Task: estimate the LDA result for Zr<sub>2</sub>Hf<sub>4</sub>SeS (No. 38) (remark: doubtful: it includes the strain energy of another functional's geometry).
Answer: excess enthalpy over a mechanical mixture of Cmcm ZrHf<sub>2</sub>S and Cmcm ZrHf<sub>2</sub>Se 2.661 meV per atom

Task: estimate the HSEsol result for a 2D slab of MgMn<sub>2</sub>O<sub>8</sub> (No. 164) (3 ML).
Answer: ionisation energy 9.44 eV

Task: estimate the r2SCAN+D3(BJ) result for Pd<sub>Ga</sub> in wurtzite GaP (No. 186) (1 out of 18).
Answer: energy of substitution 2.19 eV

Task: estimate the vdW-DF-C09 result for W<sub>6</sub>PdIr (No. 200).
Answer: volume 15.5 Å3/atom